ordered Hf₀.₅Zr₀.₅Cl₄ in P2
functional: GLLB-SC
remark: doubtful
harmonic mean of the directional hole effective masses: 2.072 mₑ

ordered Ga₀.₅Al₀.₅Sb₀.₅As₀.₅ in R3m, (112̄0) surface, 4.2 Å slab
functional: DFT (LDA)
E_vac − E_CBM: 3.73 eV

wurtzite MgSe in P63mc, (11-20) surface, 10.6 Å film
functional: revTPSS
remark: doubtful: it includes the strain energy of another functional's geometry
surface energy γ: 0.45 J/m^2

CdO₃Zn₂ in Imm2, (010) surface, 15.3 Å slab
functional: DFT (PBE)
average nearest-neighbor distance ⟨dNN⟩: 2.001 Å
distance between the top and bottom atomic planes of the slab: 13.79 Å
minimum interatomic distance: 1.879 Å

Mo₃Te₈V in Pm, Br_Te defect (site 4 of 8), sublattice concentration 1/16
functional: PET-OMAD-S (machine-learned potential)
remark: doubtful: it includes the strain energy of another functional's geometry
ΔE_sub: -0.38 eV

ordered In₀.₃₇₅Ga₀.₃₇₅Al₀.₂₅Sb in Cm
functional: DFT (LDA)
volume per atom: 30.2 Å3/atom

Hf₄N₃ in R3m, Va_Hf⁰ defect (site 1 of 4), 28-atom host supercell
functional: DFT (PBEsol)
mean outward relaxation of the nearest neighbours around the defect: 0.092 Å
greatest distance moved by any host atom: 0.098 Å

Al₂In₃N₇Sc₂ in R3m
functional: DFT (r2SCAN)
formation enthalpy: -0.92 eV per atom